| crystal | system | theory | remark | result |
|---|---|---|---|---|
| subsurface interstitial F under the Al/Co-terminated CoAl(110) surface | the most weakly bound atom of an adsorbed layer of 4.4 F atoms/nm² (3 per cell), with the others left on the surface, most stable site up to 2.15 Å deep | r2SCAN+rVV10 on rescaled rev-vdW-DF2 geometries | the same calculation in rev-vdW-DF2 missed its lab check on pure metals; the slab may have a lower magnetic state | energy relative to the adsorbed state F* 4.79 eV |
| hydroxylated α-cristobalite SiO2(101) (single silanols, 4.9 OH/nm²) | O atom (in H3O2Si; bonded to H and O; accepting an H bond from O, donating an H bond to O) of the adsorbed product of the step O-SiH3* + H2O2 → O-SiH2(OOH)* + H2 (earlier: SiH3(NiPr2) binds at O-H and loses NiPr2 as HNiPr2), surface coverage 0.61 nm⁻² | r2SCAN+rVV10 | the product may have lower forms | bonded O–H distance 0.98 Å; interatomic distance between bonded O atoms 1.47 Å; accepted H-bond length (H···acceptor, O donor) 1.90 Å; H-bond distance between its own H and the accepting O atom 1.83 Å; vertical offset Δz from the highest non-H atom of the pre-adsorption surface 1.4 Å |